## BaPtH4 (C2/c, #15), start: r²SCAN
GW (G₀W₀@r²SCAN) results
calculated VBM–CBM gap: 4.39 eV

## HgZnSiTe4 (I-4, #82)
HSE06 with spin-orbit coupling results
calculated VBM–CBM gap: 1.30 eV

## K2PbIn2O6 (C2/m, #12)
DD-r²SCANH with spin-orbit coupling results
calculated VBM–CBM gap: 4.34 eV

## LiCaCd (Pnma, #62)
GGA-PBEsol results
calculated VBM–CBM gap: 0.00 eV